First-principles data

Crystal, Symmetry, Theory, Remark, Energy per atom referenced to the Pmmn atomic arrangement [meV per atom]
Mo1 Nb1 S4, No. 38, mBEEF, doubtful: it includes the strain energy of another functional's geometry, 6.561
ordered MgS0.5Se0.5, No. 15, rSCAN, doubtful: it includes the strain energy of another functional's geometry, 0.283
NiSi, C2/c, SevenNet-l3i5 (machine-learned potential), doubtful, 137.1
Au2 Bi1 In1, No. 2, PET-OMat-S (machine-learned potential), -, 7.223